Task: estimate the DD-PBE0 on HSE06 geometries result for Cd<sub>Ga</sub>-Cd<sub>Ga</sub> in wurtzite GaN in P6<sub>3</sub>mc, No. 186 (charge +1, spin 3/2, about C1 symmetry, nucleus: Cd with 4 N at 2.11 to 2.19 Å, part of the defect, 2.14 Å from the atom with the most spin) (remark: the isotropic part lacks core polarization).
Answer: Fermi contact coupling constant of ¹¹¹Cd 227 MHz and b(¹¹¹Cd) [A∥ = a + 2b] 8.10 MHz

Q: What does r2SCAN molecular dynamics give for a primary B recoil in cubic BN in F-43m, No. 216 (117 eV PKA bonded to 4 N, 184-atom supercell, 0 K, recoil along [-1 1 0.2], 43° from the direction to a bonded neighbor, impact parameter 0.3 Å relative to the B atom 2.5 Å ahead, single trajectory)?
A: The ΔE<sub>pot</sub> at 23.14 fs (relative to the pristine crystal) is 65.34 eV, the ΔE<sub>pot</sub> at 33.89 fs (relative to the pristine crystal) is 85.89 eV, the ΔE<sub>pot</sub> at 51.09 fs (relative to the pristine crystal) is 78.41 eV, the ΔE<sub>pot</sub> at 77.07 fs (relative to the pristine crystal) is 69.66 eV, the ΔE<sub>pot</sub> at 114.93 fs (relative to the pristine crystal) is 62.19 eV and the ΔE<sub>pot</sub> at 171.02 fs (relative to the pristine crystal) is 53.01 eV.

Q: What does r2SCAN ΔSCF on r2SCAN+rVV10 geometries give for an F atom (bonded to Si of the surface) of reacted XeF2 (split into Xe (with no bond to the surface), F (on Ge) and F (on Si)) on Si0.5Ge0.5(100), with OH on each dimer's Si and H on its Ge, on alternate sides of the row (coverage 0.82 per nm²) (remark: not checked against measurements; one random arrangement of the alloy; other products may be lower)?
A: The F 1s XPS chemical shift referenced to the F atom bonded to Xe in the free XeF<sub>2</sub> molecule is -1.07 eV, the F 1s CLS in the initial-state approximation, relative to F bonded to Xe in isolated XeF<sub>2</sub> molecules is 0.13 eV and the screening contribution to the F 1s binding energy shift with respect to F bound to Xe in gaseous XeF<sub>2</sub> is -1.20 eV.

Q: What does HISS give for interstitial H near the interface of orthorhombic Hf0.5Zr0.5O2(100) on amorphous Al2O3 (0.2 Å into the orthorhombic Hf0.5Zr0.5O2 from interface 2, bonded to 1 O at charge +1, bonded to 1 Al at charge -1) (remark: one site in one model; a metastable level in HSE06; the H stays a proton, with its electrons on the stack's own atoms; its depth differs with its charge; the same calculation in HSE06 missed its lab check)?
A: The CTL (0/-1) relative to the o-Hf<sub>0.5</sub>Zr<sub>0.5</sub>O<sub>2</sub> VBM is 3.17 eV.

Q: What does HSE06 ΔSCF on r2SCAN+rVV10 geometries give for a Cl atom (in Cl3Si; bonded to Si; one of 3 alike) of the adsorbed product of the step SiCl3* → SiCl2* + Cl* (earlier: Si2Cl6 dissociates at its bond to SiCl3; SiCl3 = trichlorosilyl) on clean Ge(100)-p(2×2) surface with asymmetric dimers (coverage 0.78 × 10¹⁴ cm⁻²) (remark: its lab check passed, but had no case like this; the product may have lower forms)?
A: The E<sub>B</sub>(Cl 2p3/2) (adsorbate-free surface E<sub>vac</sub> = 0, calibrated to one experimental line) is 204.38 eV.

Task: estimate the B3LYP-D4/C-PCM result for the intermediate in the aqueous cleavage of the Si-H bond of SiF3-H by water (helped by H3PO4) (3 further explicit waters, etchant at 1 mol/L, associative path; at this point: adduct).
Answer: interatomic distance r(Si-H) for the bond to the departing group 1.469 Å, new Si–O bond length 1.689 Å and angle of the new bond relative to the bond to the leaving group 123 °

Task: estimate the r2SCAN ΔSCF on HSE06 geometries result for a Ga atom (bonded to 5 O at 1.87 to 2.04 Å; bonded to the added O; 3.0 Å into the amorphous InGaZnO4 from the interface) at interstitial O (charge -2; 1.8 Å into the amorphous InGaZnO4 from the interface) in a stack of all-amorphous SiO<sub>2</sub>-on-InGaZnO<sub>4</sub> stack (remark: atoms' shifts narrowly missed their lab check; one small model of the interface; includes a wider rearrangement of the stack).
Answer: ΔE<sub>B</sub>(Ga 2p) referenced to the average line position inside the a-InGaZnO<sub>4</sub> layer without the defect -0.99 eV

Q: What does HSE06 ΔSCF on r2SCAN geometries give for F<sub>O</sub>-Mg<sub>Ti</sub> in tetragonal SrTiO<sub>3</sub> in I4/mcm, No. 140 (charge -1, on the O site with 2 Ti at 1.96 Å and 4 Sr at 2.76 Å, atom: Sr with 1 F at 2.60 Å and 11 O at 2.66 to 2.87 Å, 2.6 Å from the defect) (remark: such values missed their lab check, which had only other elements)?
A: The change in strontium 3d binding energy from its perfect-crystal value is 0.19 eV.